amorphous InGaZnO4, Ga atom (bonded to 4 O; 2.29 Å from the defect) at an O vacancy (charge +2; the missing O was bonded to 2 Ga and 1 Zn; nearest metals Ga at 2.3 Å, Zn at 2.4 Å, Ga at 2.4 Å, Ga at 3.1 Å and In at 3.5 Å) / DFT (r2SCAN) (remark: not checked against measurements; a learned potential made the glass; without the cell's charged background, about 0.2 eV higher per unit of positive charge; with the core hole its sign may differ) / Ga 1s BE shift (initial state only) vs. mean Ga BE of the defect-free film: 0.37 eV / initial-state gallium 1s core-electron binding energy minus that of the same atom without the defect: 0.48 eV
a free-standing (101) film of 8 cation layers cut from polar orthorhombic (Pca21) HfO2, polar axis c, at +1.5% biaxial strain, bare / r²SCAN+rVV10 (remark: this method missed its lab check; it may have no barrier to the lower form; only metastable) / (d_7,8 − d_bulk)/d_bulk for cation planes numbered from the +P face: -14.2 %
fcc Cu, r2SCAN-relaxed structure / LAK + Boltzmann transport with a constant mean free path (remark: the same calculation in r2SCAN missed its lab check) / apparent carrier conc. n_Hall at 295 K (from magnitude of avg. RH): 17.8 ×10²² cm⁻³ / μH(295 K) per nm of mean free path: 0.532 cm²/Vs
RuO₄ on Ru(101̄1) / rev-vdW-DF2 (remark: this method missed its lab check; some starts fell apart, so it may be short-lived) / E_ads (negative if bound): -6.20 eV / E_form (ref. Ru(s), H₂O(g), H₂(g)): 0.21 eV